First-principles data

We ran GFN1-xTB (tight binding) on InP (uniaxial strain ε = -0.75% along [110]) and found that its frequency of the lowest Γ-point optical mode (negative values denote imaginary frequencies) is 333.6 cm⁻¹. When ordered Sc0.5In0.5N (P4/mmm) (uniaxial strain ε = +1.5% along [001]) is calculated with PBEsol, the frequency of the lowest Γ-point optical mode (negative values denote imaginary frequencies) is 150.6 cm⁻¹.